{"formula": "wurtzite GaN", "sg": "P63mc", "case": "interstitial W, charge +3, spin 1/2, about Cs symmetry, nucleus: Ga with 3 N at 1.94 to 1.95 Å, 1 W at 2.40 Å and 5 Ga at 2.48 to 2.56 Å, part of the defect, 2.4 Å from the atom with the most spin", "xc": "HSE", "⁶⁹Ga quadrupole coupling constant [MHz]": -40.9, "η": 0.06, "integrated spin magnetization in the atom's Voronoi volume [electrons]": -0.034, "s-projected spin magnetization within the atom's PAW sphere [electrons]": -0.025, "spin-up minus spin-down p occupation in the atom's PAW sphere [electrons]": -0.016, "d-orbital spin population in the atom's PAW sphere [electrons]": 0.002}
{"formula": "β-Ga2O3", "case": "arsenic substituting for oxygen (As_O), charge 0, spin 1/2, on the O site with 3 Ga at a mean 1.91 Å, about Cs symmetry, nucleus: Ga with 3 O at 1.83 to 1.84 Å and 1 As at 2.26 Å, 2.26 Å from the atom with the most spin", "xc": "DD-PBE0 on HSE06 geometries", "remark": "this charge is never the stable one", "⁶⁹Ga quadrupole coupling constant [MHz]": -6.32, "integrated spin magnetization in the atom's Voronoi volume [electrons]": 0.011}